Calculated properties

N on S's site beside N on S's site across the layer in free-standing monolayer 2H-MoS2; DFT-HSE06 (remark: such sites, shapes and spins missed their lab check); net spin polarization N_↑ − N_↓ in the 0 charge state: 0.0 μB; net spin polarization N_↑ − N_↓ in the -1 charge state: 1 μB; net spin polarization N_↑ − N_↓ in the -2 charge state: 0.0 μB